Relaxed structures from a DFT study of HI adsorbed on bare monoclinic ZrO2(-111)

They can include metastable forms and reference structures, such as a clean host or a free molecule. Learned potentials proposed many of the starting structures, and made any amorphous part.

A slab (HIO72Zr36), relaxed in r2SCAN+rVV10 with the first 36 atoms held:
110
Lattice="11.9703 0 0 -4.9808 11.1149 0 0 0 26" pbc="T T F"
O 8.003 3.232 5
O 2.352 6.937 5
O -3.298 10.642 5
O 10.682 0.442 5.446
O 5.032 4.147 5.446
O -0.619 7.852 5.446
O 4.436 0.532 5.537
O -1.214 4.237 5.537
O 5.106 7.942 5.537
O 8.232 0.659 5.926
Zr 9.528 2.347 5.899
O 2.582 4.364 5.926
Zr 3.877 6.052 5.899
O -3.069 8.069 5.926
Zr -1.773 9.757 5.899
O 1.8 2.027 6.142
O 8.12 5.732 6.142
O 2.47 9.437 6.142
Zr 3.832 2.599 6.155
Zr -1.819 6.304 6.155
Zr 4.501 10.009 6.155
Zr 6.307 0.128 6.431
Zr 0.589 0.353 6.428
Zr 0.657 3.833 6.431
Zr 6.909 4.058 6.428
Zr 6.976 7.538 6.431
Zr 1.258 7.763 6.428
O 5.876 2.143 6.948
O 0.226 5.848 6.948
O 6.546 9.553 6.948
O -0.562 2.257 7.149
O 5.758 5.962 7.149
O 0.108 9.667 7.149
O 8.593 3.098 7.498
O 2.943 6.803 7.498
O -2.708 10.508 7.498
O 3.779 2.945 8.133
O -1.884 6.662 8.139
O 4.442 10.353 8.139
O 6.684 0.213 8.511
O 1.046 3.917 8.505
O 7.366 7.622 8.517
O 0.246 0.297 8.746
O 6.567 4.005 8.735
O 0.904 7.716 8.737
Zr 5.544 2.062 9.05
Zr -0.112 5.777 9.039
Zr 6.225 9.471 9.064
O 4.244 0.471 9.248
O -1.393 4.171 9.204
O 4.932 7.883 9.23
Zr -0.277 2.287 9.282
Zr 6.05 5.988 9.291
Zr 0.382 9.707 9.313
Zr 8.623 3.602 9.517
Zr 2.964 7.32 9.513
Zr -2.698 10.986 9.531
O 9.74 1.714 9.582
O 4.087 5.43 9.569
O -1.575 9.132 9.598
Zr 8.445 0.122 9.742
Zr 2.813 3.847 9.725
Zr -2.865 7.542 9.784
O 1.811 1.886 10.062
O 8.11 5.587 10.081
O 2.431 9.302 10.071
O 7.302 1.969 10.296
O 1.652 5.689 10.284
O -4.012 9.386 10.335
O 4.597 2.982 10.65
O -1.094 6.641 10.65
O 5.228 10.373 10.666
O -0.238 2.762 11.296
O 6.042 6.41 11.321
O 0.383 10.185 11.347
O 3.261 7.338 11.639
O 8.925 3.604 11.652
O -2.521 11.064 11.737
O 2.482 3.76 11.825
O 8.081 0.017 11.851
O -3.228 7.427 11.889
Zr 1.542 1.905 12.315
Zr 7.689 2.041 12.381
Zr 7.774 5.524 12.392
Zr 2.064 5.765 12.369
Zr 2.037 9.226 12.385
Zr -3.554 9.417 12.528
Zr 4.567 3.321 12.632
Zr -1.111 6.931 12.628
Zr 5.051 10.637 12.643
O 6.589 3.846 12.726
O 0.926 7.517 12.724
O 0.115 0.236 12.847
O 0.141 5.16 12.825
O 6.394 8.945 12.778
O 5.773 1.51 12.862
Zr -1.172 3.511 12.897
Zr 5.148 7.236 12.903
O -1.547 8.926 12.988
Zr -0.544 10.947 13.007
O 9.548 1.601 13.274
O 3.363 1.824 13.308
O 3.923 5.355 13.264
O -2.32 5.391 13.363
O 3.927 9.119 13.381
H 0.096 0.663 13.732
O 0.371 2.6 13.783
O 6.681 6.386 13.806
O 1.009 10.08 13.841
I -2.923 10.433 15.308

A slab (HIO72Zr36), relaxed in r2SCAN+rVV10 with the first 36 atoms held:
110
Lattice="11.9703 0 0 -4.9808 11.1149 0 0 0 26" pbc="T T F"
O 8.003 3.232 5
O 2.352 6.937 5
O -3.298 10.642 5
O 10.682 0.442 5.446
O 5.032 4.147 5.446
O -0.619 7.852 5.446
O 4.436 0.532 5.537
O -1.214 4.237 5.537
O 5.106 7.942 5.537
O 8.232 0.659 5.926
Zr 9.528 2.347 5.899
O 2.582 4.364 5.926
Zr 3.877 6.052 5.899
O -3.069 8.069 5.926
Zr -1.773 9.757 5.899
O 1.8 2.027 6.142
O 8.12 5.732 6.142
O 2.47 9.437 6.142
Zr 3.832 2.599 6.155
Zr -1.819 6.304 6.155
Zr 4.501 10.009 6.155
Zr 6.307 0.128 6.431
Zr 0.589 0.353 6.428
Zr 0.657 3.833 6.431
Zr 6.909 4.058 6.428
Zr 6.976 7.538 6.431
Zr 1.258 7.763 6.428
O 5.876 2.143 6.948
O 0.226 5.848 6.948
O 6.546 9.553 6.948
O -0.562 2.257 7.149
O 5.758 5.962 7.149
O 0.108 9.667 7.149
O 8.593 3.098 7.498
O 2.943 6.803 7.498
O -2.708 10.508 7.498
O 3.77 2.971 8.138
O -1.861 6.681 8.134
O 4.45 10.378 8.133
O 6.695 0.215 8.506
O 1.05 3.923 8.513
O 7.367 7.63 8.509
O 0.248 0.316 8.734
O 6.559 4.015 8.74
O 0.91 7.712 8.741
Zr 5.537 2.071 9.038
Zr 6.212 9.479 9.043
Zr -0.093 5.774 9.061
O 4.245 0.472 9.171
O -1.404 4.177 9.151
O 4.917 7.885 9.184
Zr -0.282 2.301 9.285
Zr 6.04 6.011 9.307
Zr 0.398 9.701 9.296
Zr 8.619 3.619 9.502
Zr 2.962 7.312 9.52
Zr -2.679 11.034 9.517
O 9.748 1.726 9.629
O 4.097 5.431 9.623
O -1.545 9.129 9.645
Zr 8.446 0.124 9.75
Zr -2.848 7.534 9.739
Zr 2.791 3.848 9.771
O 1.767 1.907 10.096
O 8.104 5.604 10.06
O 2.462 9.3 10.065
O 7.293 1.98 10.281
O 1.658 5.688 10.317
O -3.998 9.405 10.285
O 4.546 2.918 10.657
O -1.123 6.567 10.676
O 5.238 10.349 10.652
O -0.24 2.918 11.303
O 6.117 6.582 11.316
O 0.465 10.306 11.289
O 8.909 3.639 11.627
O 3.327 7.372 11.675
O -2.369 11.067 11.651
O -3.168 7.495 11.846
O 8.127 0.068 11.851
O 2.456 3.794 11.896
Zr 7.68 2.071 12.347
O 0.838 7.593 12.315
Zr 1.455 1.885 12.387
Zr 7.774 5.567 12.353
Zr 2.217 5.825 12.442
Zr 2.113 9.248 12.386
Zr -3.609 9.505 12.351
O 0.235 0.215 12.59
Zr 4.551 3.292 12.626
O 6.581 3.876 12.617
Zr -1.141 7.112 12.623
Zr 5.201 10.733 12.623
O 5.795 1.536 12.925
Zr -1.261 3.486 12.894
O 6.476 8.992 12.926
Zr -0.499 10.987 12.891
O 4.154 5.298 13.032
Zr 5.179 7.293 12.971
O 0.223 5.298 13.228
O -1.725 9.075 13.249
O 9.569 1.708 13.262
O -2.26 5.451 13.277
O 4.034 9.23 13.307
O 3.317 1.753 13.357
O 0.314 2.684 13.805
O 6.741 6.395 13.808
O 0.984 10.03 13.792
H 0.39 5.189 14.178
I 2.519 6.883 15.228

A slab (HIO72Zr36), relaxed in r2SCAN+rVV10 with the first 36 atoms held:
110
Lattice="11.9703 0 0 -4.9808 11.1149 0 0 0 26" pbc="T T F"
O 8.003 3.232 5
O 2.352 6.937 5
O -3.298 10.642 5
O 10.682 0.442 5.446
O 5.032 4.147 5.446
O -0.619 7.852 5.446
O 4.436 0.532 5.537
O -1.214 4.237 5.537
O 5.106 7.942 5.537
O 8.232 0.659 5.926
Zr 9.528 2.347 5.899
O 2.582 4.364 5.926
Zr 3.877 6.052 5.899
O -3.069 8.069 5.926
Zr -1.773 9.757 5.899
O 1.8 2.027 6.142
O 8.12 5.732 6.142
O 2.47 9.437 6.142
Zr 3.832 2.599 6.155
Zr -1.819 6.304 6.155
Zr 4.501 10.009 6.155
Zr 6.307 0.128 6.431
Zr 0.589 0.353 6.428
Zr 0.657 3.833 6.431
Zr 6.909 4.058 6.428
Zr 6.976 7.538 6.431
Zr 1.258 7.763 6.428
O 5.876 2.143 6.948
O 0.226 5.848 6.948
O 6.546 9.553 6.948
O -0.562 2.257 7.149
O 5.758 5.962 7.149
O 0.108 9.667 7.149
O 8.593 3.098 7.498
O 2.943 6.803 7.498
O -2.708 10.508 7.498
O 3.778 2.959 8.137
O -1.874 6.668 8.139
O 4.447 10.374 8.133
O 6.691 0.218 8.509
O 1.045 3.922 8.509
O 7.366 7.625 8.512
O 0.241 0.302 8.741
O 6.563 4.011 8.737
O 0.909 7.714 8.737
Zr 5.542 2.07 9.049
Zr -0.111 5.775 9.049
Zr 6.215 9.477 9.051
O 4.248 0.474 9.203
O -1.404 4.178 9.18
O 4.92 7.88 9.187
Zr -0.278 2.293 9.287
Zr 6.044 5.999 9.289
Zr 0.391 9.704 9.291
Zr 8.62 3.614 9.518
Zr 2.968 7.318 9.516
Zr -2.685 11.011 9.521
O 9.749 1.722 9.624
O 4.092 5.429 9.607
O -1.558 9.132 9.611
Zr 8.447 0.126 9.75
Zr 2.801 3.84 9.751
Zr -2.854 7.54 9.765
O 1.784 1.891 10.065
O 8.1 5.599 10.076
O 2.445 9.305 10.066
O 7.3 1.985 10.294
O 1.647 5.688 10.296
O -4 9.388 10.303
O 4.568 2.946 10.666
O -1.09 6.638 10.672
O 5.2 10.318 10.653
O -0.224 2.876 11.293
O 6.072 6.524 11.309
O 0.426 10.231 11.31
O 8.919 3.647 11.659
O 3.261 7.352 11.652
O -2.384 11.055 11.675
O 8.115 0.06 11.855
O 2.472 3.765 11.851
O -3.192 7.475 11.866
Zr 1.452 1.846 12.334
Zr 7.693 2.074 12.373
Zr 7.761 5.558 12.381
Zr 2.041 5.775 12.375
Zr 2.108 9.255 12.375
Zr -3.613 9.488 12.404
O 0.182 0.201 12.464
Zr 4.519 3.311 12.647
O 0.898 7.58 12.641
Zr 5.175 10.722 12.627
O 6.552 3.883 12.655
Zr -1.133 7.012 12.652
O 5.772 1.547 12.897
Zr -1.17 3.555 12.904
O 0.132 5.24 12.936
Zr 5.138 7.272 12.906
O 6.434 8.972 12.901
Zr -0.505 10.97 12.914
O -1.702 9.044 13.247
O 9.563 1.666 13.268
O 3.32 1.772 13.346
O 3.911 5.378 13.271
O -2.333 5.459 13.361
O 3.98 9.162 13.356
O 0.337 2.6 13.801
O 6.665 6.386 13.808
O 1.016 10.075 13.81
I -3.75 10.896 15.623
H -3.262 9.536 16.355

A slab (HIO72Zr36), relaxed in r2SCAN+rVV10 with the first 36 atoms held:
110
Lattice="11.9703 0 0 -4.9808 11.1149 0 0 0 26" pbc="T T F"
O 8.003 3.232 5
O 2.352 6.937 5
O -3.298 10.642 5
O 10.682 0.442 5.446
O 5.032 4.147 5.446
O -0.619 7.852 5.446
O 4.436 0.532 5.537
O -1.214 4.237 5.537
O 5.106 7.942 5.537
O 8.232 0.659 5.926
Zr 9.528 2.347 5.899
O 2.582 4.364 5.926
Zr 3.877 6.052 5.899
O -3.069 8.069 5.926
Zr -1.773 9.757 5.899
O 1.8 2.027 6.142
O 8.12 5.732 6.142
O 2.47 9.437 6.142
Zr 3.832 2.599 6.155
Zr -1.819 6.304 6.155
Zr 4.501 10.009 6.155
Zr 6.307 0.128 6.431
Zr 0.589 0.353 6.428
Zr 0.657 3.833 6.431
Zr 6.909 4.058 6.428
Zr 6.976 7.538 6.431
Zr 1.258 7.763 6.428
O 5.876 2.143 6.948
O 0.226 5.848 6.948
O 6.546 9.553 6.948
O -0.562 2.257 7.149
O 5.758 5.962 7.149
O 0.108 9.667 7.149
O 8.593 3.098 7.498
O 2.943 6.803 7.498
O -2.708 10.508 7.498
O 3.774 2.953 8.136
O -1.878 6.667 8.14
O 4.448 10.383 8.129
O 6.692 0.22 8.51
O 1.046 3.914 8.512
O 7.368 7.622 8.511
O 0.244 0.309 8.739
O 6.564 4.011 8.731
O 0.912 7.72 8.741
Zr 5.54 2.066 9.048
Zr -0.111 5.781 9.043
Zr 6.224 9.476 9.055
O 4.248 0.471 9.21
O -1.399 4.175 9.194
O 4.922 7.882 9.178
Zr -0.281 2.294 9.297
Zr 6.046 6.002 9.286
Zr 0.394 9.713 9.309
Zr 8.614 3.616 9.505
Zr 2.969 7.325 9.515
Zr -2.688 10.983 9.512
O 9.751 1.727 9.628
O 4.091 5.431 9.598
O -1.553 9.13 9.603
Zr 8.449 0.126 9.746
Zr 2.808 3.852 9.744
Zr -2.863 7.551 9.78
O 1.793 1.876 10.083
O 8.1 5.599 10.076
O 2.449 9.311 10.072
O 7.302 1.989 10.297
O 1.649 5.69 10.29
O -3.994 9.393 10.296
O 5.186 10.311 10.637
O 4.576 2.958 10.656
O -1.093 6.636 10.664
O -0.202 2.867 11.326
O 6.063 6.526 11.3
O 0.439 10.249 11.33
O 8.942 3.645 11.641
O 3.27 7.346 11.644
O -2.374 11.06 11.678
O 2.465 3.751 11.839
O 8.138 0.071 11.865
O -3.208 7.479 11.881
Zr 1.541 1.771 12.257
O 0.165 0.243 12.364
Zr 7.688 2.067 12.378
Zr 7.746 5.585 12.378
Zr 2.048 5.76 12.371
Zr 2.111 9.253 12.379
Zr -3.585 9.498 12.487
Zr 4.541 3.332 12.633
O 6.57 3.89 12.618
Zr -1.107 7 12.637
Zr 5.194 10.721 12.607
O 0.926 7.552 12.652
Zr -1.258 3.588 12.838
O 6.427 8.981 12.833
O 5.798 1.554 12.934
O 0.141 5.184 12.92
Zr 5.13 7.293 12.895
Zr -0.503 10.949 12.976
O -1.561 8.982 13.083
O 9.591 1.715 13.276
O 3.352 1.798 13.29
O -2.332 5.433 13.336
O 3.918 5.367 13.255
O 3.988 9.162 13.345
O 6.654 6.399 13.798
O 1.049 10.073 13.825
O 0.363 2.618 13.893
H 0.307 1.97 14.61
I -3.283 10.63 15.251
